Within GGA-PBEsol, IrO2 (P42/mnm) (at 12 GPa) is found to have a bulk modulus K of 357 GPa. zinc-blende ZnS (F-43m, #216) (+2.4% (001) biaxial strain) was studied in LDA, where its calculated minimum direct band gap equals 1.855 eV. Measurements on unstrained ZnS (zinc blende, F-43m) find a band gap of 3.7 eV.